DFT results

amorphous Ta0.54La0.46O2.04 by r2SCAN+rVV10 (remark: a learned potential made the glass) => density ρ 7.308 g/cm3, Young modulus 84.5 GPa, cation coordination number (mean) 6.59, average bond length d_avg 2.255 Å, per-atom formation energy -3.41 eV/atom
amorphous Mo63Al26Ti11 by r2SCAN meta-GGA (remark: a learned potential made the glass) => density ρ 7.618 g/cm3, ⟨CN⟩ 12.6, average bond length d_avg 2.845 Å, per-atom formation energy 0.0457 eV/atom
amorphous Al0.5Si0.38La0.12OxNy (N/(N+O) = 0.12) by a learned potential => density ρ 3.250 g/cm3, number of atoms per unit volume 76.98 atoms/nm³, mean coordination number (CN) of cations 4.52
amorphous Ge24Sb41Te35 by r2SCAN+rVV10 (remark: a learned potential made the glass) => density ρ 5.869 g/cm3, Young modulus 31.1 GPa, ⟨CN⟩ 3.03, average bond length d_avg 2.783 Å, per-atom formation energy 0.0767 eV/atom
amorphous Si0.73Al0.27OxNy (N/(N+O) = 0.53) by r2SCAN+rVV10 (remark: a learned potential made the glass) => density ρ 2.881 g/cm3, Young modulus 177 GPa, cation coordination number (mean) 4.10, average bond length d_avg 1.743 Å, per-atom formation energy -1.95 eV/atom
amorphous Zr69Ni22B9 by r2SCAN meta-GGA (remark: a learned potential made the glass) => density ρ 6.796 g/cm3, ⟨CN⟩ 12.0, average bond length d_avg 2.977 Å, per-atom formation energy -0.162 eV/atom
amorphous In0.52Ge0.27W0.13Ga0.08O1.83 by r2SCAN+rVV10 (remark: a learned potential made the glass) => density ρ 6.068 g/cm3, Young modulus 85.2 GPa, cation coordination number (mean) 5.19, average bond length d_avg 2.009 Å, per-atom formation energy -1.88 eV/atom
amorphous Si66B25Li9 oxide by r2SCAN+rVV10 (remark: a learned potential made the glass) => density ρ 2.165 g/cm3, Young modulus 52.6 GPa, cation coordination number (mean) 3.70, average bond length d_avg 1.596 Å, per-atom formation energy -2.85 eV/atom
amorphous As26In17Se57 by r2SCAN+rVV10 (remark: a learned potential made the glass) => density ρ 4.969 g/cm3, Young modulus 22.8 GPa, ⟨CN⟩ 3.06, average bond length d_avg 2.589 Å, per-atom formation energy -0.256 eV/atom
amorphous In0.63Zn0.21Sn0.16O1.475 by r2SCAN+rVV10 (remark: a learned potential made the glass) => density ρ 6.665 g/cm3, Young modulus 106 GPa, cation coordination number (mean) 5.42, average bond length d_avg 2.118 Å, per-atom formation energy -1.74 eV/atom
amorphous Ge0.53Ti0.22Si0.19Nb0.06O2.03 by r2SCAN+rVV10 (remark: a learned potential made the glass) => density ρ 3.489 g/cm3, Young modulus 52.9 GPa, cation coordination number (mean) 4.20, average bond length d_avg 1.760 Å, per-atom formation energy -2.35 eV/atom
amorphous Hf0.86Ti0.09Ta0.05O2.025 by r2SCAN+rVV10 (remark: a learned potential made the glass) => density ρ 8.927 g/cm3, Young modulus 147 GPa, cation coordination number (mean) 6.33, average bond length d_avg 2.091 Å, per-atom formation energy -3.65 eV/atom